DFT results

## GeSiC₂ [P6̄m2], uniaxial strain ε = -2% along [11̄00]
r²SCAN+D3(BJ) results
average volume per atom: 14.8 Å3/atom

## Nb2AlC MAX phase [P63/mmc], +3.6% uniaxial strain along [0001]
PET-OMAD-S (machine-learned potential) results
average volume per atom: 14.6 Å3/atom